{"compound": "thermal ALD of tungsten on W(110) with W(C6H6)2 as the precursor and 1,3-cyclohexadiene as the co-reactant", "system": "doses: 10 Pa for 2 s then 100 Pa for 10 s, with 5 s purges, chd: 1,3-cyclohexadiene", "method": "a mean-field microkinetic model on rev-vdW-DF2 (worse than guessing on published processes)", "remark": "this model missed its lab check; the model has no sink for the precursor's carbon, so any that stays limits growth; no growth of W, with solid C favoured; that may be false, as this functional puts deposition too far uphill", "net areal density of W atoms added per cycle at 200 °C [atoms/nm²]": 0.00}